Formula	System	Method	Remark	Result
bare Ag(111)	reaction NH3 → NH2* + H* (dissociative adsorption), 1.15 nm² cell	r2SCAN+rVV10	-	H-N distance at the transition state (a bond that the reaction breaks) 1.78 Å; lower bound on the transition state's imaginary frequency 1119 cm-1
cubic BAs	calcium atom occupying a boron lattice site (CaB), μi = μi(pure element) for every species	rev-vdW-DF2 with HSE06 band edges	not converged with the cell's size; not checked against measurements	formation energy with Fermi level in mid gap 4.18 eV; most stable charge with Fermi level in mid gap -1 e
alpha-Ge	phosphorus–vacancy pair (E center) (VGe–PGe), at the measured lattice, charge 0, spin 1/2, about Cs symmetry, nucleus: Ge with 4 Ge at 2.45 to 2.46 Å, 4.16 Å from the atom with the most spin	HSE	probably depends on the cell's size; sensitive to the k-mesh; rough, as it's sensitive to the k-mesh; the isotropic part lacks core polarization	isotropic ⁷³Ge hyperfine coupling a -6.74 MHz; axial ⁷³Ge hyperfine coupling b (A∥ = a + 2b) -2.18 MHz
ZrO2:(Sr,Ta) in the polar Pca2₁ phase, on 3.12% and 6.25% of cation sites respectively	at zero stress, one Zr29Ta2SrO64 SQS realization, spatially uniform switching, roles of polar and spacer layers exchanged	GGA-PBEsol	not checked against measurements	switching barrier 38.3 meV per formula unit; energy of the reversed state relative to the start, with the dopants left in place 0.2 meV per formula unit; spontaneous polarization (half the charge switched along c) 54.2 μC/cm²